Formula; Method; Remark; Result
42.7ZnO·16.7Al2O3·16.7In2O3·24ZrO2 glass; r²SCAN+rVV10; a learned potential made the glass; "average Born effective charge of Al 2.79 e; average Born effective charge of In 3.24 e; average Born effective charge of O -2.15 e; average Born effective charge of Zn 2.12 e; average Born effective charge of Zr 4.83 e"
51HfO2·30SrO·19ZrO2 glass; r²SCAN+rVV10; a learned potential made the glass; "average Born effective charge of Hf 4.67 e; average Born effective charge of O -2.40 e; average Born effective charge of Sr 2.58 e; average Born effective charge of Zr 4.84 e"
amorphous Si62Al38 oxide; r²SCAN+rVV10; a learned potential made the glass; "average Born effective charge of Al 2.62 e; average Born effective charge of O -1.63 e; average Born effective charge of Si 3.16 e"
amorphous Al56Si44 oxynitride with 44% N; r²SCAN+rVV10; a learned potential made the glass; "average Born effective charge of Al 2.77 e; average Born effective charge of N -2.26 e; average Born effective charge of O -1.95 e; average Born effective charge of Si 3.16 e"
58.5Al2O3·30.2B2O3·11.3MgO glass; r²SCAN+rVV10; a learned potential made the glass; "average Born effective charge of Al 2.76 e; average Born effective charge of B 2.19 e; average Born effective charge of Mg 2.07 e; average Born effective charge of O -1.72 e"
Si0.91Al0.09O0.387N1.046 glass; r²SCAN+rVV10; a learned potential made the glass; "average Born effective charge of Al 2.80 e; average Born effective charge of N -2.34 e; average Born effective charge of O -2.00 e; average Born effective charge of Si 3.26 e"
amorphous Ta52Ge26Ti22 oxide; r²SCAN+rVV10; a learned potential made the glass; "average Born effective charge of Ge 4.00 e; average Born effective charge of O -2.35 e; average Born effective charge of Ta 6.07 e; average Born effective charge of Ti 4.92 e"
60Al2O3·40HfO2 glass; r²SCAN+rVV10; a learned potential made the glass; "average Born effective charge of Al 2.86 e; average Born effective charge of Hf 4.61 e; average Born effective charge of O -2.02 e"
68.2SiO2·17.6Al2O3·14.1ZrO2 glass; r²SCAN+rVV10; a learned potential made the glass; "average Born effective charge of Al 2.70 e; average Born effective charge of O -1.72 e; average Born effective charge of Si 3.23 e; average Born effective charge of Zr 4.26 e"
62.7ZrO2·19Ta2O5·11.8Al2O3·6.5SiO2 glass; r²SCAN+rVV10; a learned potential made the glass; "average Born effective charge of Al 3.09 e; average Born effective charge of O -2.35 e; average Born effective charge of Si 3.68 e; average Born effective charge of Ta 5.66 e; average Born effective charge of Zr 5.15 e"
51Ta2O5·31Al2O3·18Nb2O5 glass; r²SCAN+rVV10; a learned potential made the glass; "average Born effective charge of Al 3.25 e; average Born effective charge of Nb 5.64 e; average Born effective charge of O -2.27 e; average Born effective charge of Ta 5.81 e"
29.7Y2O3·31.9SiO2·15.2Lu2O3·23.2HfO2 glass; r²SCAN+rVV10; a learned potential made the glass; "average Born effective charge of Hf 4.62 e; average Born effective charge of Lu 3.61 e; average Born effective charge of O -2.20 e; average Born effective charge of Si 3.23 e; average Born effective charge of Y 3.74 e"
amorphous Sb25Ge21Se54; r²SCAN+rVV10; a learned potential made the glass; "average Born effective charge of Ge 2.29 e; average Born effective charge of Sb 2.24 e; average Born effective charge of Se -1.91 e"
Ge38As29Se33 glass; r²SCAN+rVV10; a learned potential made the glass; "average Born effective charge of As -0.32 e; average Born effective charge of Ge 1.79 e; average Born effective charge of Se -1.82 e"
SiO1.381N0.413 glass; r²SCAN+rVV10; "a learned potential made the glass; the cells have voids"; "average Born effective charge of N -1.99 e; average Born effective charge of O -1.70 e; average Born effective charge of Si 3.17 e"
amorphous Si79Ti13Al8 oxide; r²SCAN+rVV10; a learned potential made the glass; "average Born effective charge of Al 2.68 e; average Born effective charge of O -1.70 e; average Born effective charge of Si 3.32 e; average Born effective charge of Ti 3.81 e"
Ge40Te36Se24 glass; r²SCAN+rVV10; a learned potential made the glass; "average Born effective charge of Ge 2.32 e; average Born effective charge of Se -2.02 e; average Born effective charge of Te -1.21 e"
58.1CaO-27.1Al2O3-7.9SiO2-6.9MgO glass (mol%); r²SCAN+rVV10; a learned potential made the glass; "average Born effective charge of Al 2.49 e; average Born effective charge of Ca 2.32 e; average Born effective charge of Mg 1.92 e; average Born effective charge of O -1.88 e; average Born effective charge of Si 2.91 e"
amorphous Ta35La34Hf31 oxide; r²SCAN+rVV10; a learned potential made the glass; "average Born effective charge of Hf 4.90 e; average Born effective charge of La 4.34 e; average Born effective charge of O -2.48 e; average Born effective charge of Ta 5.61 e"
Zr0.85Ba0.15O1.345N0.336 glass; r²SCAN+rVV10; a learned potential made the glass; "average Born effective charge of Ba 2.92 e; average Born effective charge of N -3.24 e; average Born effective charge of O -2.64 e; average Born effective charge of Zr 4.95 e"
Ge18Si12Te70 glass; r²SCAN+rVV10; a learned potential made the glass; "average Born effective charge of Ge 2.19 e; average Born effective charge of Si 1.97 e; average Born effective charge of Te -0.89 e"
46.8SnO2·30.9SiO2·16ZnO·6.4In2O3 glass; r²SCAN+rVV10; a learned potential made the glass; "average Born effective charge of In 3.33 e; average Born effective charge of O -1.93 e; average Born effective charge of Si 3.37 e; average Born effective charge of Sn 3.99 e; average Born effective charge of Zn 2.20 e"
amorphous Hf45Al26Zr22Ti7 oxide; r²SCAN+rVV10; a learned potential made the glass; "average Born effective charge of Al 3.07 e; average Born effective charge of Hf 4.98 e; average Born effective charge of O -2.38 e; average Born effective charge of Ti 4.62 e; average Born effective charge of Zr 4.98 e"
Si0.78B0.14Ca0.08O0.293N1.038 glass; r²SCAN+rVV10; a learned potential made the glass; "average Born effective charge of B 2.07 e; average Born effective charge of Ca 2.47 e; average Born effective charge of N -2.33 e; average Born effective charge of O -1.96 e; average Born effective charge of Si 3.23 e"